Computed values

DFT-r2SCAN predicts that RbKCuF6 (space group P312, #149) has an average volume of rubidium atoms by Bader partitioning of 28.0 Å3, an average volume of potassium atoms by Bader partitioning of 19.6 Å3, an average volume of copper atoms by Bader partitioning of 6.4 Å3 and an average volume of fluorine atoms by Bader partitioning of 16.9 Å3.